First-principles data

crystal, space group, case, functional, remark, ΔEf [eV]
Ni5AlSe2, -, "neutral Se-on-Ni antisite (10-fold site) in a sheet, 32-atom cell, from the pure elements", SCAN+rVV10, doubtful: it includes the strain energy of another functional's geometry, 1.8
PtGaSi, "P4/nmm, no. 129", "neutral Pt-on-Si antisite (PtSi), 24-atom supercell, elemental reference states", MACE-MPA-0 (machine-learned potential), -, 0.4
Ga4AlN4P, "Imm2, no. 44", "neutral Al-on-P antisite (AlP), 50-atom supercell, elemental reference states", PET-OMAD-S (machine-learned potential), -, 0.8
La2YLuO6, "R3, no. 146", "neutral interstitial Lu (Lu_i), 30-atom supercell, elemental reference states", HSE06, doubtful: it includes the strain energy of another functional's geometry, 4.1
CdFe2O4, "I4_1/amd, no. 141", "neutral interstitial F (F_i), 28-atom supercell, elemental reference states", PBEsol, "doubtful: the cells may be in different spin or electronic states, so their differences needn't come from the stated change", -1.7
Ca2Ir2GeSi, "P4mm, no. 99", "neutral vacancy on the Ca sublattice (VCa) (14-fold site), 24-atom supercell, elemental reference states", PBEsol, -, 2.2
Zr2Sn, "Pnma, no. 62", "neutral Sn-on-Zr antisite (SnZr) (site 2 of 2), 24-atom simulation cell, Zr-rich chemical potentials", HSE06, doubtful: it includes the strain energy of another functional's geometry, 2.3
Ti2AlN, "R3m, no. 160", "neutral vacancy on the Ti sublattice (VTi) (site 2 of 2), 28-atom supercell, elemental reference states", PBEsol, -, 3.7
CaLa2In9, P4/mmm, "neutral In vacancy (site 1 of 4), 24-atom cell, from the pure elements", HSE06, doubtful: it includes the strain energy of another functional's geometry, 0.9
Ba2AgGa4Ge3, "P-4m2, no. 115", "neutral vacancy on the Ga sublattice (VGa) (site 1 of 3), 30-atom supercell, elemental reference states", MACE-MPA-0 (machine-learned potential), -, 0.1
Sr2Al7Si, "P-4m2, no. 115", "neutral vacancy on the Al sublattice (VAl) (site 4 of 5), 40-atom supercell, elemental reference states", HSE06, doubtful: it includes the strain energy of another functional's geometry, 0.5
Ca4RhPd3, P4/mmm, "neutral Pd vacancy (site 3 of 3), 32-atom cell, from the pure elements", vdW-DF-cx, doubtful: it includes the strain energy of another functional's geometry, 1.0
GaAl5P3As3, "Pm, no. 6", "neutral Ga-on-As antisite (GaAs) (site 3 of 3), 24-atom supercell, elemental reference states", PBEsol+D3(BJ), doubtful: it includes the strain energy of another functional's geometry, 2.8
BaZn3Ga4, "P4/mmm, no. 123", "neutral vacancy on the Ga sublattice (VGa), 32-atom supercell, elemental reference states", r²SCAN, -, 1.3
Ti3TaAl8, "Amm2, no. 38", "neutral vacancy on the Ti sublattice (VTi) (site 2 of 3), 36-atom supercell, elemental reference states", SCAN+rVV10, doubtful: it includes the strain energy of another functional's geometry, 2.3
Fr2KAgF6, "Fm-3m, no. 225", "neutral vacancy on the Fr sublattice (VFr), 30-atom supercell, elemental reference states", PBEsol, -, 4.7
MnIrPt2, "P4/mmm, no. 123", "neutral Mn-on-Ir antisite (MnIr), 32-atom supercell, elemental reference states", HSE06, doubtful: it includes the strain energy of another functional's geometry, -1.1
HgZn5S3Te3, "P3m1, no. 156", "neutral Zn-on-Te antisite (ZnTe) (site 2 of 3), 36-atom supercell, elemental reference states", vdW-DF-cx, doubtful: it includes the strain energy of another functional's geometry, 3.5
MgMoRh2, P4/mmm, "neutral Mg-on-Mo antisite, 32-atom cell, from the pure elements", PET-OMat-S (machine-learned potential), -, 0.2
SrYIr4, "F-43m, no. 216", "neutral Y-on-Ir antisite (YIr), 24-atom supercell, elemental reference states", PET-OMat-S (machine-learned potential), -, 1.0
Zr4CO, "Pnc2, no. 30", "neutral vacancy on the Zr sublattice (VZr) (next to 1 C and 2 O), 24-atom supercell, elemental reference states", AM05, doubtful: it includes the strain energy of another functional's geometry, 3.5
Sn7Ge2Si7, "P2, no. 3", "neutral Sn-on-Ge antisite (SnGe), 32-atom supercell, elemental reference states", LDA, -, 0.1
CsAgPbF6, "P312, no. 149", "neutral interstitial Li (Li_i), 27-atom supercell, elemental reference states", SOGGA, doubtful: it includes the strain energy of another functional's geometry, -2.8
CaY2SnN, "P4/mmm, no. 123", "neutral interstitial N (N_i), 30-atom supercell, elemental reference states", HSE06, doubtful: it includes the strain energy of another functional's geometry, -1.3
FrRuF6, "R-3m, no. 166", "neutral interstitial F (F_i), 24-atom supercell, elemental reference states", HSE06, -, 1.1
Hf2CN, "R3m, no. 160", "neutral vacancy on the N sublattice (VN), 28-atom supercell, elemental reference states", r²SCAN, doubtful, 4.6
La2ZrO5, "Cmcm, no. 63", "neutral vacancy on the La sublattice (VLa), 32-atom supercell, elemental reference states", HSE06, doubtful: it includes the strain energy of another functional's geometry, 12.2
In3AlN3As, P3m1, "neutral As-on-In antisite (site 2 of 3), 32-atom cell, from the pure elements", r2SCAN-L, doubtful: it includes the strain energy of another functional's geometry, 2.6
HgZnSeTe, "R3m, no. 160", "neutral vacancy on the Hg sublattice (VHg) (next to 3 Se and 1 Te), 32-atom supercell, elemental reference states", r²SCAN, -, 2.0
Pd4In3Al, "P4/mmm, no. 123", "neutral Pd-on-In antisite (PdIn) (next to 1 Al, 5 In and 8 Pd), 32-atom supercell, elemental reference states", PET-OMat-S (machine-learned potential), -, 0.0
Sr3Pd4Sb4, Immm, "neutral Sb vacancy (5-fold site), 33-atom cell, from the pure elements", r2SCAN+SOC, doubtful: it includes the strain energy of another functional's geometry, 2.9
Ca4MgS5, "Immm, no. 71", "neutral vacancy on the Ca sublattice (VCa) (site 2 of 2), 30-atom supercell, elemental reference states", optB88-vdW, doubtful: it includes the strain energy of another functional's geometry, 7.7